{"compound": "indium monosulfide", "space_group": "C2/m", "system": "carriers: holes, level: amset-hse06, length: 16, thickness: 5, oxide: 1, gates: 2, supply: 0.7, off: -8", "method": "DEVSIM, from AMSET on HSE06's bands", "on-state drain current per unit width of the p-channel device [μA/μm]": 678}